Relaxed structures from a DFT study of Ga on P's site at the In core of the 30° Shockley partial in InP (F-43m)

They can include metastable forms and reference structures, such as a clean host or a free molecule. Learned potentials proposed many of the starting structures, and made any amorphous part.

The defect in the dipole's cell (GaIn288P287), relaxed in r2SCAN:
576
Lattice="22.3452 -20.4671 0.9988 21.172 20.4671 -0.9253 0 0 16.707" pbc="T T T"
P 13.005 9.796 -0.406
In 27.513 7.204 -0.263
In 15.433 10.64 -0.272
P 17.883 6.388 -0.227
P 25.109 6.363 -0.199
In 20.302 7.227 -0.189
P 20.281 9.783 -0.202
P 27.525 9.756 -0.225
In 29.959 10.528 -0.236
In 22.696 10.626 -0.191
P 15.464 13.203 -0.246
P 22.698 13.183 -0.152
In 17.889 14.048 -0.168
In 25.105 14.028 -0.176
P 17.963 16.606 -0.075
P 25.131 16.584 -0.1
In 15.849 0.437 0.035
In 20.387 17.472 -0.049
P 13.515 -0.492 0.145
P 18.289 -3.838 0.21
In 27.995 -2.982 0.226
In 13.542 -3.05 0.303
P 32.977 -3.735 0.356
In 11.179 -6.598 0.507
In 32.952 -6.316 0.477
P 11.223 -4.078 0.509
P 8.757 -7.373 0.674
In 6.351 -3.021 0.758
In 35.419 -2.925 0.84
P 6.395 -0.455 0.887
In 4.064 0.464 1.003
P 42.96 -0.437 1.105
In 40.564 0.43 1.166
P 4.41 3 1.249
P 35.63 -0.392 1.272
In 6.861 3.831 1.311
P 6.928 6.389 1.424
P 33.553 3.094 1.534
In 35.953 3.92 1.483
P 36.057 6.457 1.528
P 9.975 -0.654 1.644
In 9.363 7.21 1.618
P 11.887 2.915 1.721
In 31.138 6.964 1.662
In 11.797 10.683 1.664
In 14.294 3.825 1.844
In 28.737 3.788 1.839
P 28.685 6.339 1.825
P 14.239 6.383 1.763
P 31.192 9.601 1.843
P 16.651 9.79 1.824
P 26.356 2.938 1.933
P 21.511 6.374 1.904
In 16.662 7.232 1.851
In 23.923 7.218 1.9
P 23.902 9.774 1.894
In 19.072 10.635 1.885
In 26.314 10.611 1.864
P 19.091 13.194 1.923
P 26.308 13.169 1.893
In 21.507 14.044 1.945
P 31.253 -0.455 1.955
P 19.167 2.972 1.95
In 21.579 3.819 1.963
P 21.567 16.602 2.035
In 23.978 17.465 2.012
P 24.154 -0.455 2.102
In 12.241 0.403 2.149
In 19.334 0.422 2.131
In 26.553 0.392 2.056
In 21.94 -16.617 2.247
P 16.934 -0.434 2.186
P 19.532 -17.477 2.288
P 22.025 -14.059 2.333
In 24.437 -13.21 2.342
In 22.003 -6.393 2.341
P 21.924 -3.84 2.263
In 17.093 -2.989 2.303
In 24.337 -3.002 2.267
In 33.502 0.657 2.277
In 17.27 -13.183 2.372
P 24.458 -10.651 2.373
P 17.229 -10.629 2.432
In 19.631 -9.787 2.377
In 26.876 -9.806 2.417
P 19.593 -7.233 2.362
P 26.862 -7.247 2.384
P 14.7 -3.865 2.416
P 29.23 -3.837 2.35
In 31.65 -2.952 2.379
In 14.745 -6.427 2.46
In 29.283 -6.394 2.456
In 9.963 -3.121 2.491
P 31.732 -10.68 2.562
In 12.389 -9.88 2.609
P 12.352 -7.318 2.627
P 34.164 -7.207 2.597
In 7.544 -6.468 2.743
In 36.596 -6.38 2.83
P 7.563 -3.912 2.792
In 7.828 0.421 2.814
P 36.651 -3.817 2.925
In 39.102 -2.998 3.017
P 2.975 -0.442 3.11
P 39.361 -0.448 3.238
In 0.588 0.437 3.164
In 36.976 0.401 3.346
P 8.135 2.924 3.382
P 37.095 2.984 3.547
In 32.209 3.964 3.495
In 34.883 7.299 3.638
In 10.591 3.724 3.748
P 10.586 6.31 3.728
In 12.999 7.218 3.833
P 13.007 9.793 3.771
P 29.934 2.935 3.922
In 27.549 7.224 3.95
P 27.53 9.778 3.939
In 15.431 10.646 3.901
In 29.953 10.592 3.875
P 15.456 13.21 3.925
P 15.516 2.967 3.97
In 17.942 3.817 4.024
In 25.195 3.82 4.031
P 17.878 6.375 3.95
P 25.138 6.375 3.983
Ga 32.461 6.624 3.977
In 20.297 7.222 3.987
P 20.284 9.781 3.973
In 22.7 10.63 3.985
P 22.716 13.19 4.021
In 17.883 14.049 4.012
In 25.128 14.043 3.992
In 30.096 0.36 4.084
P 22.795 2.969 4.059
P 17.945 16.607 4.11
P 25.193 16.606 4.07
In 20.366 17.467 4.13
P 27.707 -0.465 4.188
P 20.573 -0.433 4.206
In 15.652 0.421 4.238
In 22.966 0.419 4.183
P 23.133 -17.472 4.335
In 25.555 -16.613 4.344
In 20.723 -2.983 4.347
In 18.321 -16.612 4.384
P 25.641 -14.055 4.436
In 20.823 -13.204 4.43
P 23.216 -7.242 4.438
P 25.56 -3.851 4.377
P 18.322 -3.827 4.384
In 27.979 -3.002 4.416
P 13.214 -0.445 4.375
P 18.418 -14.052 4.472
In 28.063 -13.206 4.503
P 20.831 -10.643 4.467
P 28.101 -10.643 4.518
In 16.054 -9.763 4.539
In 23.242 -9.799 4.459
P 15.999 -7.218 4.53
In 18.398 -6.376 4.454
In 25.634 -6.404 4.463
P 32.985 -3.712 4.532
In 13.472 -2.997 4.483
In 30.526 -9.788 4.63
P 30.538 -7.213 4.566
P 13.678 -10.619 4.653
In 11.118 -6.385 4.686
In 32.955 -6.299 4.656
P 11.058 -3.789 4.7
P 8.745 -7.309 4.811
In 6.438 -3.013 4.919
In 35.434 -2.91 5.009
P 6.741 -0.45 5.006
In 4.297 0.423 5.143
In 33.55 0.821 5.072
P 42.883 -0.441 5.293
In 40.496 0.438 5.366
P 4.449 2.979 5.414
P 35.769 -0.387 5.467
In 6.886 3.815 5.467
In 35.943 3.968 5.631
P 6.941 6.379 5.585
P 33.476 3.356 5.692
P 36.058 6.499 5.755
In 9.369 7.21 5.786
In 11.799 10.685 5.837
P 11.837 2.883 5.928
P 14.226 6.362 5.944
In 14.267 3.796 6.033
In 28.788 3.857 6.025
In 16.651 7.221 6.025
In 31.089 7.301 6.001
P 16.648 9.783 5.995
P 31.12 9.858 5.997
In 26.314 10.611 6.035
P 19.176 2.975 6.125
P 26.399 2.97 6.121
In 21.587 3.821 6.141
P 21.513 6.375 6.079
P 28.702 6.404 6.062
In 23.925 7.218 6.071
P 23.901 9.773 6.069
In 19.07 10.63 6.057
P 19.096 13.189 6.092
P 26.302 13.166 6.072
In 21.512 14.044 6.114
P 31.483 -0.321 6.158
P 21.576 16.602 6.197
In 23.987 17.473 6.167
P 16.961 -0.436 6.284
P 24.137 -0.445 6.297
In 19.354 0.426 6.268
In 26.525 0.419 6.265
In 21.925 -16.611 6.427
P 19.512 -17.472 6.463
P 22.021 -14.054 6.515
In 24.432 -13.196 6.522
P 19.596 -7.225 6.549
In 22.006 -6.388 6.525
P 14.708 -3.858 6.544
P 21.927 -3.834 6.45
P 29.275 -3.79 6.526
In 17.099 -2.988 6.46
In 24.339 -2.993 6.451
In 17.275 -13.163 6.593
P 17.24 -10.613 6.626
P 24.462 -10.637 6.552
In 19.642 -9.778 6.566
In 26.883 -9.789 6.599
P 26.881 -7.226 6.563
In 14.76 -6.414 6.616
In 29.304 -6.359 6.635
In 31.697 -2.861 6.558
In 12.098 0.398 6.569
P 31.735 -10.68 6.734
In 12.38 -9.841 6.718
P 12.365 -7.286 6.716
P 34.164 -7.206 6.77
In 7.537 -6.476 6.917
In 9.928 -3.115 6.927
In 36.594 -6.376 7.005
P 7.531 -3.924 7.007
P 36.642 -3.813 7.102
In 39.087 -2.981 7.202
P 3.008 -0.431 7.195
In 7.683 0.44 7.239
In 0.613 0.436 7.279
P 39.303 -0.429 7.45
In 36.913 0.473 7.58
P 8.091 2.961 7.584
P 9.931 -0.639 7.75
P 37.067 3.028 7.714
In 34.766 7.292 7.832
In 10.559 3.745 7.944
In 32.337 3.97 7.902
P 10.577 6.324 7.906
P 13.008 9.797 7.945
In 12.995 7.223 8.008
P 15.546 2.977 8.143
P 29.989 3.022 8.109
P 17.885 6.391 8.125
P 32.345 6.504 8.051
In 27.498 7.223 8.14
P 27.505 9.78 8.128
In 15.434 10.644 8.074
In 29.896 10.668 8.07
P 15.465 13.208 8.093
In 30.164 0.476 8.189
P 22.795 2.966 8.24
In 17.958 3.839 8.196
In 25.2 3.819 8.211
P 25.1 6.372 8.178
In 20.304 7.23 8.162
P 20.282 9.785 8.15
In 22.698 10.627 8.16
P 22.701 13.184 8.199
In 17.892 14.049 8.181
In 25.11 14.03 8.169
P 25.133 16.585 8.249
P 27.777 -0.425 8.333
P 17.966 16.606 8.271
In 20.391 17.471 8.301
P 20.526 -0.433 8.393
In 15.854 0.444 8.39
In 22.929 0.414 8.373
P 23.142 -17.475 8.497
In 25.565 -16.616 8.501
In 20.7 -2.984 8.525
P 13.518 -0.481 8.499
In 18.313 -16.61 8.562
P 25.645 -14.058 8.601
In 20.834 -13.202 8.619
P 20.84 -10.643 8.649
In 23.25 -9.793 8.641
P 23.227 -7.236 8.616
In 18.369 -6.388 8.634
In 25.644 -6.389 8.638
P 18.294 -3.831 8.564
P 25.582 -3.832 8.551
In 28 -2.969 8.583
P 18.434 -14.055 8.668
In 28.071 -13.221 8.67
P 28.102 -10.654 8.693
In 15.996 -9.792 8.712
P 15.961 -7.234 8.71
P 30.536 -7.22 8.742
P 32.981 -3.726 8.709
In 13.548 -3.036 8.656
P 13.585 -10.62 8.819
In 30.525 -9.795 8.803
In 32.953 -6.308 8.83
In 11.18 -6.574 8.853
P 11.229 -4.057 8.861
P 8.733 -7.262 9.011
In 6.351 -3.018 9.102
In 35.424 -2.92 9.192
P 6.396 -0.453 9.234
In 4.063 0.463 9.354
P 42.962 -0.438 9.454
In 40.566 0.427 9.513
P 35.633 -0.391 9.613
P 4.411 2.998 9.6
In 6.862 3.829 9.664
In 35.92 3.894 9.844
P 6.931 6.386 9.775
P 35.977 6.441 9.903
P 9.976 -0.645 9.993
P 33.518 3.107 9.956
In 9.365 7.208 9.97
In 11.798 10.68 10.015
P 11.886 2.92 10.074
P 14.238 6.387 10.115
In 31.13 7.312 10.115
P 31.125 9.853 10.136
In 14.294 3.829 10.197
In 28.812 3.838 10.227
P 28.748 6.396 10.202
In 16.66 7.236 10.202
P 16.651 9.795 10.174
In 19.074 10.638 10.237
In 26.305 10.629 10.219
P 31.253 -0.453 10.301
P 19.169 2.976 10.305
P 26.415 2.974 10.3
In 21.582 3.822 10.318
P 21.5 6.377 10.264
In 23.907 7.225 10.263
P 23.896 9.781 10.252
P 19.093 13.196 10.274
P 26.303 13.184 10.251
In 21.51 14.044 10.297
In 26.568 0.421 10.416
P 21.57 16.602 10.387
In 23.983 17.463 10.365
P 16.938 -0.428 10.541
P 24.169 -0.44 10.458
In 12.241 0.409 10.502
In 19.338 0.427 10.487
P 19.523 -17.48 10.628
In 21.934 -16.621 10.596
P 21.929 -3.836 10.617
In 24.342 -2.99 10.621
In 33.507 0.648 10.638
P 22.03 -14.064 10.696
In 17.211 -13.193 10.748
In 24.441 -13.211 10.699
P 24.459 -10.652 10.73
In 19.62 -9.794 10.734
P 19.589 -7.238 10.716
P 26.863 -7.246 10.739
In 22 -6.392 10.695
P 29.234 -3.835 10.704
In 17.1 -2.981 10.657
In 31.652 -2.946 10.734
P 17.212 -10.638 10.787
In 26.877 -9.805 10.773
In 14.755 -6.407 10.811
In 29.283 -6.391 10.811
P 14.707 -3.849 10.771
In 9.965 -3.11 10.844
P 31.733 -10.682 10.913
In 12.376 -9.82 10.937
P 34.166 -7.211 10.946
P 12.36 -7.27 10.979
In 7.528 -6.428 11.106
In 36.601 -6.394 11.176
P 7.559 -3.88 11.152
In 7.824 0.417 11.168
P 36.663 -3.836 11.262
In 39.11 -3.006 11.368
P 2.978 -0.444 11.462
In 0.588 0.432 11.516
P 39.375 -0.458 11.585
In 36.985 0.377 11.685
P 8.133 2.92 11.737
P 37.104 2.96 11.889
In 34.784 7.266 12.011
In 10.588 3.723 12.103
In 32.377 3.976 12.075
P 10.585 6.308 12.082
P 13.006 9.791 12.123
P 32.357 6.502 12.16
In 12.998 7.217 12.187
In 29.922 10.663 12.238
P 15.513 2.969 12.323
P 30.03 2.969 12.291
P 17.87 6.378 12.305
P 25.134 6.38 12.34
In 20.286 7.227 12.343
In 27.539 7.236 12.287
P 20.282 9.785 12.329
P 27.521 9.792 12.297
In 15.431 10.642 12.255
In 22.699 10.635 12.344
P 15.456 13.205 12.279
In 30.118 0.39 12.433
P 22.801 2.97 12.411
In 17.938 3.82 12.376
In 25.202 3.824 12.38
P 22.715 13.194 12.379
In 17.882 14.045 12.365
In 25.127 14.047 12.355
P 25.192 16.609 12.431
P 27.728 -0.45 12.539
In 22.967 0.419 12.537
P 17.946 16.602 12.465
In 20.368 17.463 12.484
P 20.574 -0.439 12.559
In 15.652 0.424 12.591
P 23.133 -17.477 12.682
In 18.323 -16.627 12.732
In 25.554 -16.617 12.694
P 18.316 -3.843 12.738
P 25.564 -3.846 12.729
In 20.718 -2.991 12.7
P 13.214 -0.44 12.728
P 18.404 -14.066 12.82
P 25.648 -14.06 12.789
In 20.81 -13.209 12.781
P 20.823 -10.649 12.82
In 23.236 -9.801 12.813
P 23.213 -7.243 12.791
In 18.38 -6.398 12.808
In 25.632 -6.401 12.815
In 13.474 -2.991 12.838
In 27.983 -2.991 12.766
In 28.068 -13.21 12.856
P 28.102 -10.648 12.872
In 16.008 -9.804 12.887
P 15.978 -7.251 12.881
P 30.539 -7.22 12.918
P 32.993 -3.725 12.883
P 13.608 -10.659 12.988
In 30.527 -9.793 12.982
In 11.118 -6.368 13.043
In 32.957 -6.308 13.006
P 11.058 -3.775 13.056
P 8.733 -7.255 13.184
In 6.439 -3.016 13.291
In 35.462 -2.97 13.362
P 6.742 -0.453 13.368
In 33.599 0.627 13.434
In 4.297 0.419 13.499
P 42.886 -0.445 13.647
In 40.497 0.428 13.72
P 35.848 -0.473 13.818
P 4.447 2.976 13.767
In 6.884 3.812 13.822
P 6.941 6.375 13.94
In 35.966 3.895 13.997
P 33.582 3.084 14.112
P 35.997 6.441 14.08
In 9.368 7.207 14.14
In 31.133 7.284 14.242
In 11.798 10.679 14.191
P 11.834 2.881 14.283
P 14.222 6.361 14.299
P 31.136 9.822 14.309
In 14.264 3.795 14.387
In 28.802 3.824 14.359
P 21.505 6.375 14.431
P 28.748 6.384 14.361
In 16.647 7.221 14.382
In 23.914 7.221 14.421
P 16.644 9.783 14.353
P 23.905 9.776 14.428
In 19.067 10.63 14.414
In 26.319 10.613 14.4
P 19.092 13.189 14.45
P 26.301 13.166 14.437
P 31.471 -0.38 14.508
P 19.17 2.973 14.475
P 26.404 2.967 14.469
In 21.579 3.82 14.486
In 21.508 14.044 14.471
In 23.984 17.474 14.526
P 16.958 -0.442 14.636
P 24.14 -0.448 14.649
In 19.351 0.422 14.619
In 26.529 0.414 14.613
P 21.573 16.603 14.555
P 19.52 -17.482 14.811
In 21.93 -16.617 14.776
P 21.922 -3.841 14.803
In 17.096 -2.994 14.812
In 24.335 -2.997 14.803
P 22.025 -14.06 14.856
In 17.226 -13.191 14.921
In 24.434 -13.2 14.87
P 24.459 -10.643 14.902
In 19.619 -9.794 14.915
In 26.879 -9.797 14.95
P 19.584 -7.238 14.902
P 26.873 -7.236 14.913
In 21.996 -6.396 14.877
P 14.706 -3.866 14.896
P 29.261 -3.814 14.876
In 31.682 -2.903 14.908
In 12.096 0.395 14.925
P 17.212 -10.637 14.972
In 14.758 -6.422 14.969
In 29.295 -6.376 14.985
P 31.734 -10.685 15.088
In 12.384 -9.841 15.075
P 12.361 -7.291 15.068
P 34.163 -7.214 15.125
In 7.542 -6.496 15.315
In 9.926 -3.12 15.287
In 36.597 -6.398 15.368
P 7.533 -3.94 15.382
P 36.649 -3.841 15.473
In 39.088 -2.99 15.558
P 3.006 -0.431 15.553
In 0.611 0.435 15.636
In 7.682 0.439 15.599
P 39.311 -0.438 15.81
In 36.919 0.459 15.941
P 8.089 2.96 15.94
P 9.929 -0.645 16.108
P 37.11 3.012 16.084
In 32.364 3.863 16.174
P 32.393 6.405 16.245
In 34.799 7.27 16.193
In 10.558 3.743 16.299
P 10.575 6.323 16.262
In 12.993 7.222 16.365
In 30.169 0.451 16.535
P 15.543 2.971 16.496
P 29.988 2.997 16.457
In 17.955 3.835 16.548
In 25.18 3.809 16.545
P 22.779 2.959 16.585
P 20.52 -0.438 16.744
P 27.777 -0.438 16.684
In 22.924 0.407 16.723
P 23.141 -17.476 16.852
In 18.343 -16.616 16.917
In 25.564 -16.618 16.854
P 25.576 -3.839 16.903
In 20.696 -2.99 16.878
P 18.439 -14.059 16.982
P 25.644 -14.06 16.953
In 20.836 -13.203 16.952
In 28.069 -13.223 17.022
P 28.1 -10.657 17.045
P 20.836 -10.644 16.994
In 23.246 -9.796 16.99
P 23.223 -7.24 16.966
In 18.363 -6.395 16.988
In 25.64 -6.395 16.989
In 15.994 -9.803 17.069
P 15.956 -7.245 17.063
P 30.534 -7.225 17.095
P 13.584 -10.643 17.17
In 30.524 -9.799 17.157
